First-principles data

r2SCAN+U shifted to the HSE06 gap gives MoPuF6 in C2/m a refractive index at 589 nm in a direction 25° from the a axis of 1.61, a n_b(589 nm) of 1.63 and an index of refraction at 589 nm for light polarized 44° from the c-axis of 1.67.
r2SCAN shifted to the HSE06 gap predicts that NaH2PO4·2H2O in P212121 has a refractive index n along [100] at λ = 589 nm of 1.46, a n_b(589 nm) of 1.48 and a refractive index at 589 nm for light polarized along c of 1.50. As measured, it has a refractive index of 1.4629 (single value) and a refractive index of 1.4629 (orthorhombic, single listed value).
r2SCAN+U+rVV10 shifted to the HSE06 gap predicts that TiAl2Cl8 in C2/c has a RI at 589 nm (almost normal to the bc plane) of 1.71, a n_b(589 nm) of 1.74 and an index of refraction at 589 nm for light polarized 6° from the c-axis of 1.75.
r2SCAN+rVV10 shifted to the HSE06 gap gives C13H10O4 in P-1 a n (λ = 589 nm, E at 42° to b) of 1.52, a refractive index at 589 nm in a direction 23° from the a axis of 1.91 and an index of refraction at 589 nm for light polarized 42° from the c-axis of 2.68.
r2SCAN+rVV10 shifted to the HSE06 gap predicts that C13H12Cl2O5 in P21 has a n_b(589 nm) of 1.62, a refractive index n along [100] at λ = 589 nm of 1.86 and a refractive index n for 589 nm light polarised normal to (001) of 2.07.
r2SCAN+rVV10 shifted to the HSE06 gap predicts that Th2PbK2Te6 in C2/m has a refractive index n for 589 nm light polarised normal to (001) of 2.64, a n_b(589 nm) of 3.10 and a refractive index n along [100] at λ = 589 nm of 3.10.
r2SCAN+rVV10 shifted to the HSE06 gap predicts that GaSr2SiP in P2_1/m has a n_b(589 nm) of 3.20, a refractive index n for 589 nm light polarised almost normal to the a–b plane of 3.12 and a refractive index at 589 nm in a direction 6° from the a axis of 3.87.
r2SCAN shifted to the HSE06 gap predicts that Al4CaS7 in Pmn2_1 has a refractive index n along [100] at λ = 589 nm of 2.15, a n_b(589 nm) of 2.12 and a refractive index at 589 nm for light polarized along c of 2.12.
r2SCAN+rVV10 shifted to the HSE06 gap predicts that C26H24MnN6O2S2 in P-1 has a n (λ = 589 nm, E at 38° to b) of 1.60, an index of refraction at 589 nm for light polarized 49° from the c-axis of 1.84 and a refractive index at 589 nm in a direction 26° from the a axis of 1.98.
r2SCAN+rVV10 shifted to the HSE06 gap gives C13H10O3 in P-1 a n (λ = 589 nm, E at 27° to b) of 1.53, a refractive index at 589 nm in a direction 26° from the a axis of 1.99 and an index of refraction at 589 nm for light polarized 43° from the c-axis of 2.25.
r2SCAN shifted to the HSE06 gap predicts that Tb3PmNa4S8 in R-3m has an index of refraction at 589 nm for light polarized perpendicular to the c-axis of 2.39 and a refractive index at 589 nm for light polarized along c of 2.24.
r2SCAN+rVV10 shifted to the HSE06 gap predicts that UAgKTe3 in Cmcm has a refractive index n along [100] at λ = 589 nm of 3.13, a n_b(589 nm) of 2.80 and a refractive index at 589 nm for light polarized along c of 3.24.